Task: estimate the LDA (VWN) result for CoPt2Al4(0001) surface (space group No. 166) (6.8 Å film).
Answer: calculated Eg 0.0 eV

Q: What does WC give for Ag2Cu3 (space group No. 123)?
A: The calculated Eg is 0.0 eV.

Task: estimate the HSE06 result for Y4ScCu5(110) surface (space group No. 123) (7.2 Å film).
Answer: calculated Eg 0.0 eV

Q: What does HSE06 give for Y2ZrCo2(100) surface (space group No. 71) (7.5 Å film)?
A: The calculated Eg is 0.0 eV.

Task: estimate the PBEsol result for TaWO4 (space group No. 31).
Answer: calculated Eg 0.0 eV

Task: estimate the HSE06 result for the (10-10) surface of La3Bi2Se (space group P-3m1) (15.7 Å film).
Answer: calculated Eg 0.0 eV

Task: estimate the HSE06 result for BaSbAs(11-20) surface (space group No. 156) (14.4 Å film).
Answer: calculated Eg 0.0 eV

Q: What does PBEsol+SOC give for the (110) surface of CrMn2Co (space group P4/mmm) (4.0 Å film) (remark: doubtful)?
A: The calculated Eg is 0.0 eV.

Task: estimate the HSE06+D3(BJ) result for a two-dimensional crystal of HfSTe (space group No. 6) (1 layer) (remark: doubtful: the cells may differ in a second way, such as a distortion that only some of them made, so their differences needn't come from the stated change).
Answer: calculated Eg 0.5 eV

Q: What does BLYP give for Ru3Co2RhAl6 (space group No. 65)?
A: The calculated Eg is 0.0 eV.

Task: estimate the PBEsol0 result for Si2OSe3 (space group No. 12).
Answer: calculated Eg 3.7 eV

Task: estimate the HSE06 result for Hf5NbRh4(110) surface (space group No. 123) (9.3 Å film).
Answer: calculated Eg 0.0 eV

Q: What does r2SCAN give for YCuBi2(100) surface (space group No. 129) (9.0 Å film)?
A: The calculated Eg is 0.0 eV.

Q: What does HSE06 give for Co2Pt2Ni3(100) surface (space group No. 12) (8.0 Å film)?
A: The calculated Eg is 0.0 eV.

Task: estimate the HSE06+D3 result for a sheet of TeSe2 (space group C2) (5 layers).
Answer: calculated Eg 1.8 eV

Q: What does HSE06 give for ordered CdS0.25Te0.75 (space group No. 8)?
A: The calculated Eg is 1.1 eV.